Calculated properties

| crystal | symmetry | case | functional | remark | isotropic ¹⁷⁷Hf hyperfine coupling a [MHz] | axial ¹⁷⁷Hf hyperfine coupling b (A∥ = a + 2b) [MHz] |
|---|---|---|---|---|---|---|
| ordered Hf0.5Zr0.5O2 | Pc | tungsten–vacancy complex (W_Hf–v_Zr), polar orthorhombic phase, Hf and Zr in alternate (001) planes, charge -1, spin 1/2, about C1 symmetry, nucleus: Hf with 7 O at 2.01 to 2.29 Å, 4.18 Å from the atom with the most spin | DD-PBE0 on HSE06 geometries | this charge is never the stable one; the isotropic part lacks core polarization | 18.2 | 2.99 |
| monoclinic hafnium oxide | P2_1/c | tin–strontium complex (Sn_Hf–Sr_Hf), charge -1, spin 1/2, about C1 symmetry, nucleus: Hf with 7 O at 1.98 to 2.33 Å, 2.19 Å from the atom with the most spin | DD-PBE0 on HSE06 geometries | this charge is never the stable one; the isotropic part lacks core polarization | -22.0 | -0.81 |